Compound & Space group & System & Theory & Remark & Result \\
\hline
C & Fd-3m & interstitial N, net spin 1 μB at charge 0 and 0 μB at charge -1 & r2SCAN & such energies were too low in their lab check & Eem for electron capture at q = 0 (vertical, if radiative) 0.81 eV; vertical electron photoionization energy of the defect in charge state -1 0.92 eV; vertical photoluminescence energy for hole capture at charge -1 3.44 eV; vertical valence-band-to-defect transition energy, initial charge 0 3.55 eV \\
aluminum nitride (AlN) & - & Ag incorporated on the Al sublattice, net magnetization 1 μB (q = -1), 0 μB (q = -2) & HISS & such values missed their lab check & Eem for electron capture at q = -1 (vertical, if radiative) 3.08 eV; vertical electron photoionization energy of the defect in charge state -2 4.56 eV; vertical photoluminescence energy for hole capture at charge -2 2.05 eV; vertical valence-band-to-defect transition energy, initial charge -1 3.53 eV \\
zincblende Si0.5Ge0.5 & - & vacancy on the Ge sublattice paired with P incorporated on the Si sublattice, alloy with ordered site occupancy, spin-only moment 1 μ_B at charge state 0, 0 μ_B at charge state -1 & r2SCAN & the same atoms are lower as another defect; such energies were too low in their lab check & Eem for electron capture at q = 0 (vertical, if radiative) 0.21 eV; vertical valence-band-to-defect transition energy, initial charge 0 0.56 eV \\
monoclinic ZrO2 & P21/c & interstitial C, net spin 1 μB at charge +3 and 0 μB at charge +2, in a metastable form at charge +3 & DD-r2SCAN & one charge is never the lowest (negative U); such values missed their lab check & Eem for electron capture at q = +3 (vertical, if radiative) 2.96 eV; vertical electron photoionization energy of the defect in charge state +2 5.94 eV \\